## the reaction SiH2I2* → SiHI2* + H* on Ni/Si-terminated NiSi(111) precovered with 6.9 Cl per nm², 1.16 nm² cell
harmonic transition-state theory on rev-vdW-DF2 results
remark: this method missed its lab check on clean surfaces' barriers; the layer rearranges into a higher form than its reference, and a lower one may exist
log10 of the site-normalized backward rate constant in s⁻¹ at unit coverages, 300 °C: 9.0

## the reaction HCOOH* → CHOH* + O* on Ru(0001) precovered with 1.3 dmbd per nm², 1.59 nm² cell, dmbd: 2,3-dimethylbutadiene
harmonic transition-state theory on optB88-vdW//rev-vdW-DF2 results
remark: the same calculation in rev-vdW-DF2 missed its lab check on clean surfaces' barriers; an adsorbed state may be short-lived
log10 of the site-normalized backward rate constant in s⁻¹ at unit coverages, 300 °C: 2.7

## surface reaction SiH<sub>3</sub>Cl* → SiH<sub>3</sub>* + Cl* on CoSi (100), Co/Si-terminated, carrying 1.9 Cp per nm² beforehand, lateral cell area: 1.56 nm²
harmonic transition-state theory on r2SCAN+rVV10//rev-vdW-DF2 results
remark: the same calculation in rev-vdW-DF2 missed its lab check on clean surfaces' barriers; the barrier may be too high, as the path starts above the reactants' lowest state; the slab's lower magnetic state isn't used
log10 of the site-normalized backward rate constant in s⁻¹ at unit coverages, 300 °C: 5.9
log10 of the reactive sticking coefficient at 300 °C, neglecting site blocking by the layer: 0.0

## reaction of adsorbed Si<sub>3</sub>H<sub>8</sub> with adsorbed I to give adsorbed SiH<sub>3</sub>SiH<sub>2</sub>SiH<sub>2</sub> and HI on the Si-terminated hexagonal MoSi<sub>2</sub>(10-11) surface
harmonic transition-state theory on RPBE//rev-vdW-DF2 results
remark: a bond is so stretched that an adsorbate may be little more than its pieces; the surface itself rearranges; the barrier may be too low, as DFT didn't follow the whole path
log10 of the site-normalized backward rate constant in s⁻¹ at unit coverages, 300 °C: 4.6

## the reaction cyclo[CH(CH2CH3)CH2CH2CH2CH2]* → cyclo[C(CH2CH3)CH2CH2CH2CH2]* + H* on Ir(100)
harmonic transition-state theory on RPBE//rev-vdW-DF2 results
log10 of the site-normalized backward rate constant in s⁻¹ at unit coverages, 300 °C: 6.4
common logarithm of the reaction probability per molecule striking the surface from the gas at 300 °C: -15.4

## reaction AlH(EtCp)* → AlH* + (EtCp)* on Al-terminated NiAl(100)
harmonic transition-state theory on r2SCAN+rVV10//rev-vdW-DF2 results
remark: the same calculation in rev-vdW-DF2 missed its lab check on barriers; the barrier may be far too high, as the path may not begin at the reactant's lowest pose; no saddle, as the path falls straight to the products
log10 of the site-normalized backward rate constant in s⁻¹ at unit coverages, 300 °C: 0.4

## elementary step BH<sub>3</sub>* → BH<sub>2</sub>* + H* on Cl-covered Mo(321) with 7.2 preadsorbed Cl atoms per nm², lateral cell area: 1.11 nm²
harmonic transition-state theory on RPBE//rev-vdW-DF2 results
remark: the layer rearranges into a higher form than its reference, and a lower one may exist
log10 of the site-normalized backward rate constant in s⁻¹ at unit coverages, 300 °C: 9.6

## hydrogen transfer to the surface (SiH<sub>2</sub>I<sub>2</sub>* → SiHI<sub>2</sub>* + H*) on Si-terminated Mo<sub>3</sub>Si(110) with an initial Si adatom density of 8.9 nm⁻², lateral cell area: 1.35 nm²
harmonic transition-state theory on RPBE//rev-vdW-DF2 results
remark: an adsorbed state may be short-lived; DFT didn't follow the whole path
log10 of the site-normalized backward rate constant in s⁻¹ at unit coverages, 300 °C: 3.7

## the reaction SiH4* → SiH3* + H* on Ru/Si-terminated CsCl-type RuSi(110) precovered with 8.2 Cl per nm², 0.97 nm² cell
harmonic transition-state theory on rev-vdW-DF2 results
remark: this method missed its lab check on clean surfaces' barriers; the surface itself rearranges; the layer rearranges into a lower form than its reference; the layer has a lower arrangement that the search missed; the layer rearranges into a higher form than its reference, and a lower one may exist; the search may have missed a lower arrangement of the layer
log10 of the site-normalized backward rate constant in s⁻¹ at unit coverages, 300 °C: 10.7

## surface reaction SiH<sub>2</sub>I<sub>2</sub>* → SiHI<sub>2</sub>* + H* on silicon-terminated NbSi<sub>2</sub>(10-12) precovered with 7.8 CH<sub>3</sub>/nm², lateral cell area: 1.53 nm²
harmonic transition-state theory on RPBE//rev-vdW-DF2 results
remark: the surface itself rearranges; the layer rearranges into a higher form than its reference, and a lower one may exist; an adsorbate has partly split; may include a further rebuilding of the surface
log10 of the site-normalized backward rate constant in s⁻¹ at unit coverages, 300 °C: 0.2